First-principles data

According to r2SCAN+rVV10, Cs3LiPu2S6 (space group C2/m) has an electron density of states mass of 9.6 m_e, an effective density of conduction states at 300 K of 7.5e+20 per cm³, a distance to the next conduction band of its spin of 0.03 eV, a distance to the conduction bottom of the other spin of 1.30 eV, a hole mass of 6.7 m_e and a hole density of states mass of 4.2 m_e.

At the r2SCAN shifted to the HSE06 gap level, Li2AcBS4 (space group I-42m) shows an onset of direct absorption at 1 per μm of 4.04 eV, a calculated onset above band gap of 1.20 eV, an onset of direct absorption at 10 per μm of 4.40 eV, a direct absorption at 589 nm of 0.00 per μm and an efficiency of an ideal solar cell 0.5 μm thick by direct absorption of 0.3 %.

According to r2SCAN, LaAg2Al (space group Pnma) has an interband ε2 (0.5 eV) of 62, an interband ε2 (0.75 eV) of 50, an interband ε2 (1 eV) of 44, an interband ε2 (1.25 eV) of 34, an interband ε2 (1.5 eV) of 30 and an interband ε2 (2 eV) of 19.

At the r2SCAN+U level, MnIn2SbO8 (space group Cmmm) shows an absorption of a small sphere in water (400 to 700 nm) of 5.6 μm²/μm³ and an absorption of a small sphere in water (700 to 1350 nm) of 3.7 μm²/μm³.

At the r2SCAN level, CeNi5In (space group P63/mmc) shows a states at the Fermi level per eV per atom of its element (Ce 5d) of 0.30, a states at the Fermi level per eV per atom of its element (Ce 4f) of 1.38, a states at the Fermi level per eV per atom of its element (Ni 3d) of 0.79, a states at the Fermi level per eV per atom of its element (In 5s) of 0.065 and a states at the Fermi level per eV per atom of its element (In 5p) of 0.35.

According to r2SCAN+rVV10, Pb2CdCl6 (space group Pnnm) has a nearest neighbours (Cd–Cl) of 2.64 Å and a nearest neighbours (Pb–Cl) of 2.87 Å.

According to r2SCAN, LaNi2AsN (space group Cmcm) has an elastic constant (C44) of 74.2 GPa, an elastic constant (C55) of 87.1 GPa and an elastic constant (C66) of 81.2 GPa.

According to r2SCAN, BaZrPt (space group P4/nmm) has a colour CIELAB (L*) of 69, a colour CIELAB (a*) of 9, a colour CIELAB (b*) of -2 and a colour CIELAB (C*) of 9.

According to r2SCAN, CrNi3Ir (space group P21/m) has a nearest neighbours (Ni–Ni) of 2.49 Å, a nearest neighbours (Cr–Ir) of 2.53 Å and a nearest neighbours (Ni–Ir) of 2.53 Å.

According to r2SCAN, SrRhIr2Ga4 (space group R-3m) has a volume of 17.7 Å³ per atom.

According to r2SCAN, MnGeO (space group P1) has an elastic constant (C45) of -1.3 GPa, an elastic constant (C46) of 0.5 GPa and an elastic constant (C56) of 13.4 GPa.

According to r2SCAN, Co6NiRh (space group Amm2) has a nearest neighbours (Co–Co) of 2.46 Å, a nearest neighbours (Co–Ni) of 2.46 Å and a nearest neighbours (Co–Rh) of 2.53 Å.

According to r2SCAN, AgZn14Al (space group Amm2) has a resistivity times mean free path along worst axis of 13.3 ×10⁻¹⁶ Ω m².

At the HSE06 level, Gd2Mo3O12 (space group P-421m) shows a calculated least direct gap of 5.10 eV.

According to r2SCAN, Fe2CoCuN (space group P4/mmm) has a permittivity at 633 nm (ε1) of 2.9 and a permittivity at 633 nm (ε2) of 16.

According to HSE06, NaCdF4 (space group P21/c) has a calculated band gap of 1.49 eV.

According to HSE06, RbAm(CO3)2 (space group C2/c) has a calculated least direct gap of 3.34 eV.

At the r2SCAN+rVV10 level, Na3AcBi2S6 (space group C2/m) shows a nearest neighbours (Bi–S) of 2.83 Å, a nearest neighbours (Na–S) of 2.84 Å and a nearest neighbours (Ac–S) of 2.96 Å.

According to r2SCAN, MgZr2Al3 (space group R-3m) has a mean Bader basin volume (Mg) of 5.6 Å³, a mean Bader basin volume (Zr) of 19.4 Å³ and a mean Bader basin volume (Al) of 22.2 Å³.

At the r2SCAN level, PdAgSn (space group P4/nmm) shows a unscreened plasma energy of free electrons of 6.95 eV, a least unscreened plasma energy over polarisations of 6.37 eV, a lowest plasmon of 9.40 eV, a plasmonic quality −ε1/ε2 at 633 nm of 0.80, a sunlight absorbed by an opaque piece of 30 % and a daylight through a 10 nm film of 34 %.

According to r2SCAN, LiCeNi4 (space group F-43m) has a unscreened plasma energy of free electrons of 2.74 eV, a lowest plasmon of 9.83 eV, a plasmonic quality −ε1/ε2 at 633 nm of 0.23, a sunlight absorbed by an opaque piece of 39 %, a daylight through a 10 nm film of 21 % and a mean interband ε2 from 800 to 2500 nm of 49.

According to r2SCAN, Fe3Ni4Zn (space group Pmmm) has a field gradient Vzz (Zn) of -0.27 ×10²¹ V/m², a field gradient's asymmetry (Zn) of 0.89, a quadrupole coupling size (Zn) of 0.800 MHz and a highest NQR line (Zn) of 0.215 MHz.

At the r2SCAN+rVV10 level, Ba5Ge2Te2 (space group Cmce) shows a bulk modulus of 32 GPa.

At the r2SCAN+rVV10 level, C20H8F6O6 (space group P-1) shows a nearest neighbours (C–H) of 1.08 Å, a nearest neighbours (C–O) of 1.20 Å, a nearest neighbours (C–C) of 1.21 Å and a nearest neighbours (C–F) of 1.34 Å.